Simulation summary

| Crystal | Space group | Case | Method | Remark | Result |
|---|---|---|---|---|---|
| gaseous SiH3(StBu) | - | - | PBE0-D3(BJ) | - | electric dipole moment 1.80 D; highest occupied molecular orbital (HOMO) energy -6.87 eV; calculated HOMO–LUMO gap 6.63 eV; zero-point vibrational energy (ZPVE) 390.0 kJ/mol; standard molar entropy at 298 K 388 J/(mol K); harmonic ν̃ of the most intense IR band 910 cm⁻¹ |
| amorphous mixed oxide of indium, gallium and zinc in the atomic proportions 4:1:1 | - | In atom (bonded to 6 O; 2.69 Å from the defect) at interstitial H (charge +1; as a hydroxyl; nearest metals In at 2.4 Å, In at 2.6 Å, In at 2.7 Å, Zn at 2.7 Å and In at 3.1 Å) | r²SCAN | such values missed their lab check, which had only other elements; a learned potential made the glass | ¹¹⁵In quadrupolar coupling constant C_Q 314 MHz; EFG asymmetry parameter η 0.63 |
| free pair of neutral sodium atoms | - | lowest-lying state found, measured from the free-atom dissociation limit | scalar-relativistic r2SCAN | not checked against measurements | interaction energy at a separation of 1.4 Å 5.830 eV; interaction energy at a separation of 1.5 Å 3.995 eV; interaction energy at a separation of 1.6 Å 2.799 eV; interaction energy at a separation of 1.8 Å 1.407 eV; interaction energy at a separation of 2 Å 0.635 eV; interaction energy at a separation of 2.2 Å 0.145 eV |
| SiO₂ with an amorphous structure | - | reaction Si-O + H2 → Si-H + H-O of one molecule with one Si-O bond, one bond selected for low E_TS, r = 1.62 Å, CN(attacked Si) = 4 O, CN(leaving O) = 2 Si, θ(Si–O–Si) = 132° | r2SCAN on r2SCAN+rVV10 geometries | the same calculation in r2SCAN+rVV10 missed its lab check on reaction energies; a learned potential made the glass | energy of the product minus that of the free molecule plus the empty glass 0.58 eV |
| Si(110):H (one H per top Si atom) after 9.6 nm⁻² of the H is displaced by Cl | - | reaction H(surface) + HCl(g) → Cl(surface) + H2(g), surface area of 1.25 nm² per cell | r2SCAN+rVV10 | this method missed its lab check on metals | coverage-averaged reaction energy, 0 → this coverage -0.62 eV; mean energy change of the reaction on going from 7.2 nm⁻² to this coverage -0.35 eV |
| amorphous InGaZnO₄ with 6.9 OH groups per square nanometer | - | reaction O-ZrCl3* + H2O → O-ZrCl2(OH)* + HCl (co-reactant's ligand exchange; following O-H* + ZrCl4 → O-ZrCl3* + HCl; the grafted Zr is bonded to one O and one OH of the surface), A = 1.16 nm² per surface cell | rev-vdW-DF2//r2SCAN+rVV10 | not checked against measurements; one patch of a glass that a learned potential made; other bonds change too; the reference surface relaxed to a lower form | E_rxn (separated products vs. separated reactants) 0.39 eV; reaction energy ΔE, separated reactants → adsorbed products (before desorption) 0.04 eV; energy required to desorb the gaseous product 0.35 eV |
| VRh3 | Pm-3m | r2SCAN structure | HSE | - | G/A (ballistic) across (001) 0.766 ×10¹⁵ S/m²; G/A (ballistic) across (110) 0.720 ×10¹⁵ S/m²; G/A (ballistic) across (111) 0.730 ×10¹⁵ S/m² |
| x = 1.5 composition of a-SiOₓ modeled by Si₄₄O₆₆ | - | reaction Si-Si + NH3 → Si-NH2 + H-Si of one molecule with one Si-Si bond, one site selected for a low-lying transition state, d(Si–Si) = 2.42 Å, attacked Si with 2 O and 2 Si neighbors, leaving Si with 2 O and 2 Si, ∠ at the latter = 101°, 105° and 125° from this bond | r2SCAN on r2SCAN+rVV10 geometries | the same calculation in r2SCAN+rVV10 missed its lab check on reaction energies; the glass is a bond-switching model | energy of the product minus that of the free molecule plus the empty glass -0.12 eV |
| a-GaZnO (Ga:Zn = 1:1) | - | metal atom (of those within 4 Å) whose 1s level changes most at interstitial H (charge +1) | r2SCAN ΔSCF | not checked against measurements; a learned potential made the glass; without the cell's charged background, about 0.2 eV higher per unit of positive charge; some sites include a lasting rearrangement of the glass | mean shift in Ga 2p core-electron binding energy (ΔCEBE) across 5 sites where the atom is gallium, measured from that element's average in the defect-free film 0.40 eV; lowest shift in Ga 2p core-electron binding energy (ΔCEBE) among 5 gallium sites, measured from the gallium mean in the defect-free film 0.13 eV; Ga 2p core-level shift (CLS) from the mean Ga 2p BE of the defect-free film, maximum across the 5 sites that are Ga 0.73 eV |
| clean W(110) | - | O atom (bonded to 3 W of the surface) of reacted N2O (split into N2 (on W) and O (on W)), 0.88 nm⁻² coverage | r2SCAN+rVV10 | other products may be lower | smallest r(O–W) to a substrate atom 2.01 angstrom; maximum O–W bond distance to the substrate 2.07 angstrom; z − z(top heavy atom of the adsorbate-free surface) 1.2 angstrom |
| amorphous mixed oxide of indium, gallium and zinc in the atomic proportions 2:2:1 | - | O atom (bonded to 3 In at 2.06 to 2.10 Å), quenched structure 2, no defects | r²SCAN | such values missed their lab check; a learned potential made the glass | oxygen-17 quadrupolar coupling C_Q 5.35 MHz; EFG asymmetry parameter η 0.22 |
| Cu | Fm3̄m, No. 225 | under [100] uniaxial tensile stress | r²SCAN | past the first instability in r2SCAN | stored elastic energy at 10% elongation 34.2 meV/atom; stored elastic energy at 12.5% elongation 54.0 meV/atom; stored elastic energy at 15% elongation 78.0 meV/atom; stored elastic energy at 17.5% elongation 106.3 meV/atom; stored elastic energy at 20% elongation 138.2 meV/atom; stored elastic energy at 22.5% elongation 173.4 meV/atom |
| O-deficient Sn-doped monoclinic HfO₂ (P21/c), 3.12% of cations replaced by Sn and 3.12% of O sites vacant without charge compensation | - | fully relaxed, single Hf₃₁SnO₆₂ SQS | HSE | not checked against measurements | tr(ε^S)/3 (static, relative) 17.4; mean optical dielectric constant 4.46; smallest principal static relative permittivity, strain-clamped 14.8; median principal value of the static relative permittivity tensor, constant strain 18.0; largest principal static dielectric constant at fixed strain 19.3 |
| zinc-blende GaAs | F-43m | N on As's site next to a vacancy of As, in its lowest form at each charge | r²SCAN | - | lowest principal elastic dipole moment at charge -1 and E_F = E_v (positive sign: defect expands the lattice) -29.2 eV; intermediate principal value of the elastic dipole tensor (positive = expansive) for charge state -1, Fermi level at the VBM -27.6 eV; highest principal component of the elastic dipole tensor, P_max (charge state -1, Fermi level at the valence band maximum, positive for expansion of the host) -13.7 eV |
| decomposition of adsorbed CCHCHC(C)O to adsorbed CHCHC and adsorbed CCO on the Rh(211) surface | - | - | optB88-vdW//rev-vdW-DF2 | not checked against measurements | reaction energy at infinite separation of the adsorbed species -0.05 eV |
| clean Mo(110) | - | ordered monolayer of the thiol C4H10S (R-SH → RS* + ½ H2, R = butyl), packing density 4.09 molecules/nm², 2 per supercell | BEEF-vdW on rev-vdW-DF2 geometries | this kind of calculation missed its lab check; such changes were mostly too negative | work-function modification Δϕ due to the coating -1.78 eV |
| polar orthorhombic (Pca21) Hf₀.₅Zr₀.₅O₂ with Mg on 3.12% of the cation sites and compensating vacancies on 1.56% of the O sites | - | (111) thin film under 0% biaxial strain, one quasirandom Zr₁₆Hf₁₅MgO₆₃ supercell | LDA | not checked against measurements | cell length a 5.189 angstrom; cell length b 5.004 angstrom; lattice constant c 5.023 angstrom |
| anatase TiO₂ supercell of 8 formula units with 1 In and 1 Ta substituting for Ti | - | most stable of the configurations tested, unstressed P4̄2m structure, axes as in ideal anatase with a ≤ b | PBEsol on r2SCAN+rVV10 geometries | not checked against measurements; its symmetry isn't settled | mean Ti Born charge Z* parallel to a 6.60 e; average Ti Born charge Z* parallel to b 6.60 e; average Born effective charge of Ti along the c axis 5.35 e; mean In Born charge Z* parallel to a 3.70 e; average In Born charge Z* parallel to b 3.70 e; average Born effective charge of In along the c axis 4.10 e |
| the reaction SiHCl3* → SiHCl2* + Cl* on Si-terminated hexagonal MoSi2(10-11) | - | - | rev-vdW-DF2 | the saddle is mainly another motion than the bond's breaking; further bonds break past the saddle | Cl–Si distance in the transition state, breaking bond 2.06 angstrom; ν_imag of the transition state (magnitude, slab frozen) 120 cm⁻¹; net adsorbate charge at the transition state from Bader analysis -0.13 e; zero-point vibrational energy correction to the forward reaction barrier -0.05 eV |
| zero-bias MIM junction of FE ZrO₂(001) (Pca2_1) with Pt(111) on both sides | - | 8 cation layers thick, fcc Pt strained to match the film, abrupt interfaces, single domain, polarization referenced to cubic fluorite | TASK on r2SCAN+rVV10 geometries | the same calculation in HSE06 missed its lab check; the electrode is strained by up to 5.3%; an electrode reconstructed | Schottky barrier for electrons Φ_Bn (P away from the contact) 3.05 eV; electron injection barrier at the electrode to which the polarization points 3.16 eV; φ_Bp at the interface where P points from the electrode into the film 2.04 eV; Φ_p (P pointing toward the interface) 1.93 eV |
| amorphous mixed oxide of indium, gallium and zinc in the atomic proportions 2:1:3 | - | In atom (bonded to 5 O and 1 H; to 6 O without the defect; 2.26 Å from the defect) at an O vacancy holding one H (charge +1; as H on metal; the missing O was bonded to 2 In and 1 Zn; nearest metals Zn at 1.8 Å, In at 2.0 Å, In at 2.3 Å, In at 3.3 Å and Zn at 3.5 Å) | r²SCAN | such values missed their lab check, which had only other elements; a learned potential made the glass | ¹¹⁵In quadrupolar coupling constant C_Q 312 MHz; EFG asymmetry parameter η 0.57 |
| cubic diamond (C) | - | substitutional Mg atom, ground-state structure at each charge state q | DD-r2SCAN | - | lowest principal elastic dipole moment at charge -1 and E_F = E_v (positive sign: defect expands the lattice) 26.5 eV; intermediate principal value of the elastic dipole tensor (positive = expansive) for charge state -1, Fermi level at the VBM 34.6 eV; highest principal component of the elastic dipole tensor, P_max (charge state -1, Fermi level at the valence band maximum, positive for expansion of the host) 34.6 eV |
| the gas-phase dissociative electron attachment e⁻ + IrF(CO)2 → IrF(CO)⁻ + CO | - | - | ωB97M-V//ωB97X-D3(BJ) | not checked against measurements | thermochemical threshold at 0 K -0.69 eV |
| a 2-atom Pt cluster on monolayer WS2 | - | lowest form found, unreacted with the surface | GGA-PBEsol | the same calculation in r2SCAN+rVV10 missed its lab check; the program warned about an electronic state | E_b = (E_slab + n E_atom − E_cluster/slab)/n 3.48 eV |